Calculated properties

Calculations on tetragonal Ni4Cu3Si (I4/mmm) with r2SCAN yield an interband ε2 (3 eV) of 9.0 and an interband ε2 (5 eV) of 7.1.
Calculations on tetragonal Y5CuTe4 (I4/m) with r2SCAN+rVV10 yield an interband ε2 (3 eV) of 6.5 and an interband ε2 (5 eV) of 8.9.
Calculations on tetragonal CeCo4B4 (P4_2/nmc) with r2SCAN yield an interband ε2 (3 eV) of 15 and an interband ε2 (5 eV) of 8.5.
Calculations on hexagonal Y3HgCd3Ga2 (P-62m) with r2SCAN yield an interband ε2 (0.5 eV) of 38, an interband ε2 (0.75 eV) of 30, an interband ε2 (1 eV) of 23, an interband ε2 (1.25 eV) of 24, an interband ε2 (1.5 eV) of 24 and an interband ε2 (2 eV) of 25.
Calculations on Sc6Pt5Zn (Immm) with r2SCAN yield an interband ε2 (3 eV) of 4.6 and an interband ε2 (5 eV) of 16.
Calculations on triclinic C18H16IS8 (P-1) with r2SCAN+rVV10 yield an interband ε2 (3 eV) of 3.1 and an interband ε2 (5 eV) of 1.1.
Calculations on monoclinic La2RhGe2 (C2/m) with r2SCAN yield an interband ε2 (0.5 eV) of 42, an interband ε2 (0.75 eV) of 35, an interband ε2 (1 eV) of 25, an interband ε2 (1.25 eV) of 18, an interband ε2 (1.5 eV) of 19 and an interband ε2 (2 eV) of 16.
With r2SCAN+rVV10, we obtain for CuPt-ordered InGaSb2 (R3m) an interband ε2 (3 eV) of 13 and an interband ε2 (5 eV) of 10.
Calculations on tetragonal Mg4In4Sn (I4/mmm) with r2SCAN yield an interband ε2 (3 eV) of 5.8 and an interband ε2 (5 eV) of 1.0.
Calculations on tetragonal Mg2Ni2RhZn5 (P4/mbm) with r2SCAN yield an interband ε2 (0.5 eV) of 78, an interband ε2 (0.75 eV) of 37, an interband ε2 (1 eV) of 20, an interband ε2 (1.25 eV) of 17, an interband ε2 (1.5 eV) of 15 and an interband ε2 (2 eV) of 17.
Calculations on Ta2Pd8Ga (Immm) with r2SCAN yield an interband ε2 (3 eV) of 24 and an interband ε2 (5 eV) of 8.4.
Calculations on monoclinic Y2Pt6Sn (C2/m) with r2SCAN yield an interband ε2 (3 eV) of 13 and an interband ε2 (5 eV) of 7.1.
Calculations on MgPdPt4As (P4/mmm) with r2SCAN yield an interband ε2 (0.5 eV) of 24, an interband ε2 (0.75 eV) of 29, an interband ε2 (1 eV) of 39, an interband ε2 (1.25 eV) of 49, an interband ε2 (1.5 eV) of 38 and an interband ε2 (2 eV) of 34.
Calculations on monoclinic La4CoCu (P2_1/m) with r2SCAN yield an interband ε2 (0.5 eV) of 95, an interband ε2 (0.75 eV) of 59, an interband ε2 (1 eV) of 47, an interband ε2 (1.25 eV) of 36, an interband ε2 (1.5 eV) of 28 and an interband ε2 (2 eV) of 20.
With r2SCAN, we obtain for hexagonal Sr6Sn2Ge (P-62m) an interband ε2 (3 eV) of 8.7 and an interband ε2 (5 eV) of 4.6.
With r2SCAN+rVV10, we obtain for rhombohedral La8GeP3Te4 (R-3m) an interband ε2 (3 eV) of 7.1 and an interband ε2 (5 eV) of 8.9.
With r2SCAN, we obtain for tetragonal Mg4Ag5Zn (P4/mmm) an interband ε2 (0.5 eV) of 41, an interband ε2 (0.75 eV) of 16, an interband ε2 (1 eV) of 6.6, an interband ε2 (1.25 eV) of 4.3, an interband ε2 (1.5 eV) of 5.3 and an interband ε2 (2 eV) of 18.
With r2SCAN, we obtain for orthorhombic Co2Ir (Immm) an interband ε2 (3 eV) of 17 and an interband ε2 (5 eV) of 6.6.
With r2SCAN, we obtain for orthorhombic Pd2P (Pnma) an interband ε2 (3 eV) of 10 and an interband ε2 (5 eV) of 7.0.
With r2SCAN, we obtain for rhombohedral Y2CoRu3 (R-3m) an interband ε2 (0.5 eV) of 67, an interband ε2 (0.75 eV) of 59, an interband ε2 (1 eV) of 54, an interband ε2 (1.25 eV) of 58, an interband ε2 (1.5 eV) of 50 and an interband ε2 (2 eV) of 31.
Calculations on tetragonal Y3ScRh4 (P4/mmm) with r2SCAN yield an interband ε2 (3 eV) of 8.2 and an interband ε2 (5 eV) of 9.8.
Calculations on orthorhombic Y6Zn2Ga (Immm) with r2SCAN yield an interband ε2 (3 eV) of 8.6 and an interband ε2 (5 eV) of 5.2.
With r2SCAN, we obtain for MoMnAl2 (P4mm) an interband ε2 (0.5 eV) of 4.1, an interband ε2 (0.75 eV) of 4.6, an interband ε2 (1 eV) of 9.5, an interband ε2 (1.25 eV) of 22, an interband ε2 (1.5 eV) of 28 and an interband ε2 (2 eV) of 30.
With r2SCAN, we obtain for AgRuO3 (Pmmm) an interband ε2 (0.5 eV) of 6.1, an interband ε2 (0.75 eV) of 9.1, an interband ε2 (1 eV) of 21, an interband ε2 (1.25 eV) of 23, an interband ε2 (1.5 eV) of 16 and an interband ε2 (2 eV) of 6.8.